First-principles data

Calculations on Cs₂AgGaF₆ (C2/m, #12) with r2SCAN+rVV10 yield a density of 5.30 g/cm³, a ΔE vs. competing phases of 15 meV per atom and a cohesive energy of 4.04 eV per atom.